Ga-Zn-O in the amorphous phase (Ga:Zn at. ratio 5:1), Ga atom (bonded to 4 O; 2.99 Å from the defect) at interstitial H (charge +1; as a hydroxyl; nearest metals Ga at 2.4 Å, Zn at 2.5 Å, Ga at 3.0 Å, Ga at 3.1 Å and Ga at 3.2 Å) / LAK on r²SCAN geometries (remark: such values missed their lab check; a learned potential made the glass) / quadrupole coupling C_Q of ⁷¹Ga 21.7 MHz
In-Ga-O in the amorphous phase (In:Ga at. ratio 1:5), Ga atom (bonded to 5 O; 3.98 Å from the defect) at interstitial H (charge -1; as H on metal; nearest metals Ga at 1.7 Å, In at 1.8 Å, Ga at 2.3 Å, In at 2.8 Å and Ga at 3.6 Å) / HSE06 on r²SCAN geometries (remark: such values missed their lab check; a learned potential made the glass; usually not the lowest form at this charge) / quadrupole coupling C_Q of ⁷¹Ga -15.6 MHz